First-principles data

| Compound | Symmetry | System | Method | Remark | Result |
|---|---|---|---|---|---|
| Zr2Si | I4/mcm | - | DFT (LDA) | - | N(E) within ~0.4 eV of EF 0.631 states/eV per atom |
| orthorhombic TiSi | Cmmm | neutral Si vacancy (V(Si)), 32-atom supercell, Ti-rich conditions | WC | doubtful: it includes the strain energy of another functional's geometry | energy of formation 1.02 eV |